## GdSI (Pmmn)
r2SCAN+rVV10 results
r.m.s. amplitude of vibration of gadolinium parallel to the a axis at 298 K: 0.092 angstrom
rms displacement u_rms of Gd along [010] at T = 298 K: 0.091 angstrom
root-mean-square displacement of gadolinium along the c axis at 298 K: 0.140 angstrom
r.m.s. amplitude of vibration of sulfur parallel to the a axis at 298 K: 0.099 angstrom
rms displacement u_rms of S along [010] at T = 298 K: 0.083 angstrom
root-mean-square displacement of sulfur along the c axis at 298 K: 0.143 angstrom

## MgZnSeS (P3m1), electrons as charge carriers
r2SCAN + SOC results
S (300 K, doping 1e+18 cm⁻³): -278 uV/K
S (300 K, doping 1e+19 cm⁻³): -110 uV/K
S (300 K, doping 1e+20 cm⁻³): -29 uV/K

## ZnInAlTe4 (I-4)
r2SCAN+rVV10 results
formation energy per atom: -0.5 eV per atom

## LiHoW2O8 (P2/c)
r2SCAN meta-GGA results
remark: without LO-TO splitting
maximum zone-center phonon frequency (no LO-TO splitting): 923 cm⁻¹

## Ca2TaVO6 (P-1)
HSE06 hybrid DFT results
electronic contribution to the dielectric constant: 4.53
index of refraction: 2.13
birefringence Δn: 0.090
below-bandgap Fresnel reflectance: 0.130
electronic contribution to the polarizability: 15.1 Å³ per formula unit

## SnVO(PO4) (P-1)
r2SCAN+U results
F_vib(50 K): 80 meV atom⁻¹
F_vib(100 K): 78 meV atom⁻¹
F_vib(200 K): 69 meV atom⁻¹
F_vib(298 K): 53 meV atom⁻¹
F_vib(600 K): -28 meV atom⁻¹
F_vib(1000 K): -190 meV atom⁻¹

## V2SiO4 (Fd-3m)
r2SCAN+U results
cell volume per atom: 10 Å3/atom

## LaTaON2 (Fmmm)
HSE06 + SOC results
intrinsic a-axis thermopower at 900 K: -774 uV/K
S_b (undoped, 900 K): -493 uV/K
Seebeck coefficient S_c of the undoped material at 900 K: -577 uV/K

## Sr2HfO4 (P4_2/ncm)
HSE06 hybrid DFT results
electronic contribution to the dielectric constant: 3.58
index of refraction: 1.89
birefringence Δn: 0.002
below-bandgap Fresnel reflectance: 0.095
electronic contribution to the polarizability: 11.8 Å³ per formula unit

## cubic YOF (F-43m), electrons as charge carriers
HSE06 + SOC results
S (600 K, doping 1e+18 cm⁻³): -769 uV/K
S (600 K, doping 1e+19 cm⁻³): -571 uV/K
S (600 K, doping 1e+20 cm⁻³): -374 uV/K
S (600 K, doping 1e+21 cm⁻³): -188 uV/K

## TiS3 (P2_1/m)
r2SCAN meta-GGA results
average ion-clamped dielectric constant: 9.70
isotropic average of the static dielectric tensor: 13.3
average polar phonon energy: 41 meV
mean phonon energy: 32 meV

## Sr2ScIrO6 (C2/m)
r2SCAN meta-GGA results
remark: has imaginary modes; may be too low, without LO-TO splitting
phonon cutoff frequency: 805 cm⁻¹

## SrHfN2 (P4/nmm)
r2SCAN meta-GGA results
rms vibrational amplitude of strontium along a single axis at T = 298 K: 0.093 angstrom
rms vibrational amplitude of hafnium along a single axis at T = 298 K: 0.059 angstrom
rms vibrational amplitude of nitrogen along a single axis at T = 298 K: 0.092 angstrom

## YMgScSe4 (Imma), at 600 K
r2SCAN+rVV10 results
a-axis lattice thermal conductivity of a single 100 nm grain: 1.8 W m-1 K-1
lattice thermal conductivity along the b axis within a single 100 nm grain: 1.9 W m-1 K-1
lattice thermal conductivity along the c axis within a single 100 nm grain: 1.7 W m-1 K-1

## Y6MnSi2S14 (P3)
r2SCAN meta-GGA results
root-mean-square displacement of sulfur along the c axis at 298 K: 0.088 angstrom
rms thermal displacement of S atoms normal to the c axis at 298 K: 0.086 angstrom

## Ba2Zn2P2O (C2/m)
HSE06 + SOC results
σ/τ in the direction of maximum conductivity at zero doping and T = 900 K: 0.00068 ×10¹⁸ per Ω m s
σ_2/τ (undoped, 900 K): 0.00018 ×10¹⁸ per Ω m s
electrical conductivity divided by relaxation time (undoped, third-best conducting axis, 900 K): 0.00013 ×10¹⁸ per Ω m s

## Ag2GeTeO6 (P-31c), at 600 K
r2SCAN meta-GGA results
median group velocity v_g of the heat carriers in the direction of maximum thermal conductivity: 1.8 km/s
median relaxation time of heat-carrying phonons along the highest-κ direction: 0.61 ps

## ZnInGaSe3S (P1)
r2SCAN+rVV10 results
first moment of the normalized zinc partial phonon density of states: 146 cm⁻¹
first moment of the normalized indium partial phonon density of states: 127 cm⁻¹
first moment of the normalized gallium partial phonon density of states: 179 cm⁻¹
first moment of the normalized selenium partial phonon density of states: 154 cm⁻¹
first moment of the normalized sulfur partial phonon density of states: 255 cm⁻¹

## Nb2Co7 (Fmmm), at 600 K
r2SCAN meta-GGA results
remark: metallic, and in good metals electrons carry most of the heat; the lattice part leaves out scattering by electrons, so may be too high
κ_lat: 5.0 W m-1 K-1
isotopically pure κ_ph: 5.0 W m-1 K-1
lattice thermal conductivity including grain-boundary scattering (100 nm grains): 4.2 W m-1 K-1
lattice thermal diffusivity (D_lat): 1.5 mm²/s
heat capacity at constant volume (C_v): 3.32 MJ/(m³ K)
heat-capacity-weighted anharmonic phonon linewidth as a percentage of frequency: 1.5

## Li4RhSbO6 (C2)
r2SCAN meta-GGA results
phonon cutoff frequency: 687 cm⁻¹
highest zone-center longitudinal optical phonon frequency: 687 cm⁻¹
average phonon frequency: 373 cm⁻¹
first-moment Debye temperature: 715 K
widest phononic band gap: 0 cm⁻¹
vibrational zero-point energy: 69.3 meV atom⁻¹

## TaNbV2O6 (R3)
r2SCAN+U and HSE06 results
elastic modulus c11: 250 GPa
elastic modulus c12: 121 GPa
elastic modulus c13: 156 GPa
elastic modulus c33: 265 GPa
elastic modulus c44: 107 GPa
elastic modulus c14: -25.2 GPa

## Ag2SO4 (I-42m)
r2SCAN meta-GGA results
phonon cutoff frequency: 1125 cm⁻¹
highest zone-center longitudinal optical phonon frequency: 1125 cm⁻¹
average phonon frequency: 389 cm⁻¹
first-moment Debye temperature: 746 K
widest phononic band gap: 323 cm⁻¹
vibrational zero-point energy: 72.3 meV atom⁻¹

## tetragonal Nb5Ge3, at 600 K
r2SCAN meta-GGA results
3rd-order/2nd-order force ratio in percent for thermal displacements with classical statistics: 17
four-phonon scattering as a percentage of all scattering of heat-carrying phonons: 8
percentage contribution of tunneling to thermal conductivity: 5

## Cs2SiAs2 (Ibam), electrons as charge carriers
r2SCAN + SOC results
S (600 K, doping 1e+18 cm⁻³): -718 uV/K
S (600 K, doping 1e+19 cm⁻³): -520 uV/K
S (600 K, doping 1e+20 cm⁻³): -322 uV/K
S (600 K, doping 1e+21 cm⁻³): -131 uV/K